DFT results

BaSrHfTiO6 (Pmm2) | B3LYP (remark: doubtful: it includes the strain energy of another functional's geometry) | energy of mixing from BaSrTi2O6 and BaSrHf2O6 in the P4mm structure: 1.247 meV/atom